Computed values

MgBeAl2Si2N6 in P1; fully quasi-harmonic phonons in HSE06 (with r2SCAN's k-mesh correction); mean linear thermal expansivity at room temperature from fully quasi-harmonic HSE06 phonons 3.9 ×10⁻⁶ K⁻¹